DFT results

Q: What does MACE-MPA-0 (machine-learned potential) give for cubic double perovskite Sr2GaSbO6?
A: The E − E(P4/mbm) is -11.67 meV atom⁻¹.